DFT results

GaAs in P63mc, embedded four-layer slab with cubic stacking on (0001), both boundaries taken together
functional: r²SCAN
remark: not checked against measurements
fault energy: -109 mJ/m²
fault energy before relaxation: -105 mJ/m²

SiC in P63mc, triple Shockley stacking fault (9,3) on (0001), 6H polytype, Zhdanov numbers counted towards the Si face
functional: PBEsol on r2SCAN geometries
remark: not checked against measurements
fault energy: 28.7 mJ/m²